Crystal, Space group, System, Theory, Remark, Result
"antipolar orthorhombic ZrO₂ (Pbca) with 6.25 cat.% Y, 6.25 cat.% Gd and charge-compensating oxygen vacancies (3.12% of O sites)", -, "stress-free, one quasi-random Zr28Y2Gd2O62 cell", DFT (r2SCAN), not checked against measurements; a more distorted form of the stress-free polar phase is lower, energy relative to the polar Pca21 phase -15.4 meV per formula unit
"gallium zinc oxide (amorphous, 1 Ga per 2 Zn)", -, "Zn atom (bonded to 4 O; 2.96 Å from the defect) at an O vacancy holding one H (charge -1; as H on metal; the missing O was bonded to 1 Ga and 3 Zn; nearest metals Zn at 1.5 Å, Zn at 1.6 Å, Zn at 1.8 Å, Zn at 2.0 Å and Zn at 3.3 Å)", DFT (r2SCAN), "not checked against measurements; a learned potential made the glass; metals trap two of the electrons, and in HSE06 such forms are almost never as stable as charge +1; without the cell's charged background, about 0.2 eV higher per unit of positive charge; with the core hole its sign may differ", initial-state Zn 1s binding-energy shift (relative to its element's mean in the defect-free film) -0.18 eV; initial-state Zn 1s binding-energy shift (relative to the same atom without the defect) -0.14 eV
process OCH₂CF₃(g) + e⁻ → CF₃CHO(g) + H⁺(g) + 2e⁻, -, "parent molecule: 2,2,2-trifluoroethoxyl radical", CCSD(T)//ωB97X-D3(BJ), not checked against measurements, thermochemical threshold energy at 0 K 14.57 eV
gas-phase silyl group transfer between TaF₅ and SiH₂Cl₂ producing Ta(SiHCl₂)F₄ and HF, -, -, ωB97M-V//ωB97X-D3(BJ), not checked against measurements, reaction enthalpy at 298 K 180.0 kJ/mol; Gibbs energy of reaction at 100 °C and 1 bar 179.9 kJ/mol; Gibbs energy of reaction at 200 °C and 1 bar 180.6 kJ/mol; Gibbs energy of reaction at 300 °C and 1 bar 181.3 kJ/mol; Gibbs energy of reaction at 400 °C and 1 bar 182.0 kJ/mol
the gas-phase dissociative electron attachment e⁻ + AlBr3 → AlBr2 + Br⁻, -, -, B2GP-PLYP-D3(BJ)//ωB97X-D3(BJ), not checked against measurements, thermochemical threshold energy at 0 K 0.91 eV
single water molecule incorporated molecularly or as two hydroxyl groups in amorphous indium gallium zinc oxide (In:Ga:Zn = 2:1:2), -, "at a site beside a void where it rests at charge 0 as two hydroxyls, with O bonded to In at 2.11 Å, In at 2.22 Å, and O bonded to Ga at 1.85 Å, In at 2.16 Å, Fermi level at the conduction band minimum, against water vapour", HSE06 (relaxed in HSE06), "a learned potential made the glass; not checked against measurements, and a related check on crystals missed; without dispersion; one site in one model", formation energy (charge 0) -0.79 eV
gas-phase dissociative electron attachment e⁻ + Sc(SiMe3)Cl2 → Sc(SiMe3)Cl + Cl⁻, -, -, PBE0-D3(BJ)//ωB97X-D3(BJ), not checked against measurements, thermochemical threshold energy at 0 K 1.67 eV
rutile TiO₂ codoped with 1 In_Ti and 1 P_Ti per 8 f.u., -, "lowest arrangement found, stress-free, space group Cm, the ideal rutile cell's axes a ≤ b", DFT (PBEsol), not checked against measurements; undoped rutile TiO2 comes out much too soft; includes local shifts around the defects, mean polar displacement of Ti along a 0.041 Å; mean polar displacement of Ti along b 0.041 Å; mean polar displacement of Ti along c 0.036 Å
InP, F4̄3m, "slip by 1/2[1-10] on (111), in the glide set", DFT (r2SCAN), not checked against measurements, unstable stacking fault energy (also relaxed sideways) 1105 mJ/m²; fraction of the slip at the energy's maximum (also relaxed sideways) 0.25
pristine Ta(110), -, "ordered monolayer of the thiol C4H10S (R-SH → RS* + ½ H2, R = butyl), 4.35 molecules per nm², 1 per cell", BEEF-vdW on rev-vdW-DF2 geometries, this kind of calculation missed its lab check; such changes were mostly too negative, change in work function on coating -2.34 eV
gas-phase reaction ReO3(OH) → ReO3 + OH, -, -, a collision-limit estimate on ωB97M-V//PBE0-D3(BJ), not checked against measurements, log10 of an upper bound on the high-pressure rate constant in s⁻¹ (200 °C) -29.7; log10 of an upper bound on the high-pressure rate constant in s⁻¹ (300 °C) -21.5; log10 of an upper bound on the high-pressure rate constant in s⁻¹ (400 °C) -15.7
ScAg₂In, Fm3̄m, r2SCAN structure, hybrid DFT (HSE06), -, ballistic conductance per area (across the (001) plane) 0.447 ×10¹⁵ S/m²; ballistic conductance per area (across the (110) plane) 0.456 ×10¹⁵ S/m²; ballistic conductance per area (across the (111) plane) 0.487 ×10¹⁵ S/m²
an O vacancy with added Cl near the interface of amorphous HfO2 on amorphous In2O3, -, 1.3 Å into the amorphous In2O3 from interface 1, DFT (r2SCAN), one site in one model; shallow levels aren't counted, stable charge across the gap of amorphous In2O3 1 e
cyclo-CH(SiH₃)CHCHCHCH/CoSi₂(110) (Co/Si termination), -, -, rev-vdW-DF2, this method missed its lab check on binding energies, harmonic free energy of adsorption at 10 Pa (200 °C) 0.01 eV; harmonic free energy of adsorption at 10 Pa (300 °C) 0.31 eV; harmonic free energy of adsorption at 10 Pa (400 °C) 0.60 eV
"stack of MoS2, MoS2 and WS2 (bottom to top) in AbA CaC BcB stacking", -, "sites lettered from the bottom, anions in capitals, strained to a common lattice", rev-vdW-DF2, not checked against measurements, spacing between the facing atomic planes of layers 1 and 2 (from the bottom) 3.017 Å; spacing between the facing atomic planes of layers 2 and 3 (from the bottom) 3.032 Å
4H-SiC, -, "complex formed by O replacing C and P replacing Si, in its lowest form at each charge", DD-r2SCAN, the pair may not be bound; not checked against measurements, transition level above valence band (+3/+2) 0.27 eV; pressure coefficient of the transition level's height above the valence band (+3/+2) 7 meV/GPa; pressure coefficient of the transition level's depth below the conduction band (+3/+2) -4 meV/GPa
solid Co(C14H20Si2) (C14H20Si2 has SMILES C[Si](C)(c1ccc[cH-]1)[Si](C)(C)[c-]1cccc1), -, "molecular crystal, space group P21, 2 formula units per primitive cell", rev-vdW-DF2, -, mean Co-C bond length 2.086 Å; shortest intermolecular C-H contact 2.58 Å; shortest intermolecular H-H contact 2.32 Å; shortest intermolecular Si-H contact 3.45 Å; shortest intermolecular Co-C contact 4.31 Å
HfZrO₄, Pc, "O vacancy, on the O site with 2 Hf + 1 Zr neighbours at a mean 2.11 Å, net spin 0 μB at charge +2 and 1 μB at charge +1", DFT (r2SCAN), the host also self-traps holes; such energies were too low in their lab check, vertical emission energy if radiative (hole capture at charge +1) 1.85 eV; vertical photoionization energy (hole release from charge +2) 4.03 eV
amorphous phase of InGaZnO₄ (3 K/ps quench), -, "In atom (bonded to 4 O; to 5 O without the defect; 2.21 Å from the defect) at an O vacancy (charge +2; the missing O was bonded to 1 In, 1 Ga and 2 Zn; nearest metals Zn at 2.1 Å, In at 2.2 Å, Zn at 2.3 Å, Ga at 2.6 Å and Ga at 3.6 Å)", HSE06 on r2SCAN geometries, "such values missed their lab check, which had only other elements; a learned potential made the glass; includes a lasting rearrangement of the glass; the sign means little, as η is near 1", quadrupole coupling C_Q of ¹¹⁵In 218 MHz
"bare Si(100), with buckled dimers (p(2×2)) versus methylated amorphous SiO2 (a model of SiOCH), with 2.8 Si-CH3 and 1.4 OH per nm²", -, "initial uptake of SiH4 with no inhibitor, precursor at 10 Pa", transition-state theory on HSE06-D3(BJ)//r2SCAN+rVV10 (no better than guessing on published processes), "r2SCAN+rVV10 missed its lab check on sticking probabilities; first steps on ideal surfaces, not a film's selectivity; one patch of a glass that a learned potential made; the slab may have a lower form; this approach missed its lab check on selectivity", log10 of the uptake rate on bare Si over that on SiOCH (400 °C) 11.0; log10 of the uptake rate on bare Si over that on SiOCH (500 °C) 9.4; log10 of the uptake rate on bare Si over that on SiOCH (600 °C) 7.5
β-Si₃N₄, -, "Ti in an interstitial position, net spin 2 μB at charge +2 and 3 μB at charge +1", DFT (r2SCAN), such values missed their lab check, "relaxation energy (charge +2, from the geometry of charge +1) 0.49 eV; Huang Rhys factor (charge +2, from the geometry of charge +1) 5.3; effective phonon energy (charge +2, along the +2/+1 configuration coordinate) 77 meV; relaxation energy (charge +1, from the geometry of charge +2) 0.48 eV; Huang Rhys factor (charge +1, from the geometry of charge +2) 5.2; effective phonon energy (charge +1, along the +2/+1 configuration coordinate) 75 meV"
"Ca and Zr co-doped wurtzite AlN (16.7% and 16.7% of cation sites, respectively)", -, "stress-free, one quasi-random Al32Ca8Zr8N48 cell, lowest unconstrained path found for polarization reversal in 48 formula units", DFT (r2SCAN), not checked against measurements, switching barrier 27.7 meV per formula unit
gas-phase reaction CrI2 → CrI + I, -, -, PBE0-D3(BJ), -, bond dissociation enthalpy at 298 K 231.2 kJ/mol; reaction entropy at 298 K and 1 bar 109 J/(mol K)
Al(CH₃)₂Cl(ads) + Ti(CH₃)Cl₃(ads) → Al(CH₃)₂Cl₂(ads) + Ti(CH₃)Cl₂(ads) on Al-terminated γ-TiAl(110), -, -, r2SCAN+rVV10//rev-vdW-DF2, this method puts whole depositions too far uphill; the energy of spin polarization is rev-vdW-DF2's; the slab's lower magnetic state isn't used, reaction energy (each species adsorbed separately) 0.68 eV